First-principles data

Formula	Case	Functional	Remark	Result
bare RuAl(110)	surface Ru atom (bonded to 6 Al and 4 Ru, and to Zn of the adsorbate; 0.1 Å above the adsorbate-free surface's top heavy atom; one of 2 alike) beside intact adsorbed ZnMe2, coverage 1.00 per nm²	PBEsol ΔSCF on r2SCAN+rVV10 geometries	its lab check passed, but had no case like this; its calibration, in a metal, may not carry over; at best metastable, as a reacted form is lower	core-level Ru 3d5/2 binding energy (from the Fermi level, calibrated to one measured line) 278.81 eV
H-covered Ru(0001) (θ = 1 ML, fcc sites)	surface Ru atom (bonded to 2 H and 9 Ru; level with the adsorbate-free surface's top heavy atom; one of 3 alike) beside reacted Ti(NMe2)4 (turned into C8H25N4Ti (with H from the slab, with no bond to the surface)), coverage 0.99 per nm²	r2SCAN ΔSCF on r2SCAN+rVV10 geometries	its lab check passed, but had no case like this; other products may be lower	core-level Ru 3d5/2 binding energy (from the Fermi level, calibrated to one measured line) 279.71 eV; core-level Ru 3d5/2 binding-energy shift (relative to the substrate's own line) -0.28 eV; initial-state part of the Ru 3d5/2 shift (relative to the substrate's own line) -0.22 eV; final-state (screening) part of the Ru 3d5/2 shift (relative to the substrate's own line) -0.06 eV